Simulation summary

Crystal; Space group; Functional; Remark; Result
NiSe; P42/m; r2SCAN+rVV10; with most of the surface rearranged; "elongation of the equilibrium shape 1.07; flatness of the equilibrium shape 1; share of the equilibrium shape on its main form of face 32 %; mean surface energy of the equilibrium shape 0.79 J/m²; formation energy of a 5 nm particle -0.131 eV per atom; sphericity of the equilibrium shape 0.95"
SnGe₄O₁₀; No. 2; HSE06 hybrid DFT; -; volume 10 Å³/atom